DFT results

Crystal	Symmetry	Case	Functional	Result
FeCo₄Pd₃B₈	P1	-	PBEsol	mean bond length at the Fe site for 7-fold coordination 2.141 Å
ordered Ga₀.₆Al₀.₄P	Imm2	(100)-oriented surface, 7.7 Å thick layer	LDA	ionisation energy 5.5 eV
InGeS₃	P3̄1m	two-dimensional structure, 2 monolayers	r2SCAN+D3(BJ)-ATM	ionisation energy 6.5 eV
Ta₂Ge	Pnma	-	PBEsol	average DOS within approximately ±0.4 eV of the Fermi level 0.391 states/eV per atom